D1a WNi4, r2SCAN-optimized geometry
functional: PBEsol + Boltzmann transport with a constant mean free path
remark: not checked against measurements
three-axis average of the transverse orbital MR at a field-mean free path product of 100 T nm: 0.96 %
three-axis average of the transverse orbital MR at a field-mean free path product of 1000 T nm: 27 %
orbital LMR at B × MFP = 100 T nm (mean of three axes): 0.45 %
orbital LMR at B × MFP = 1000 T nm (mean of three axes): 18 %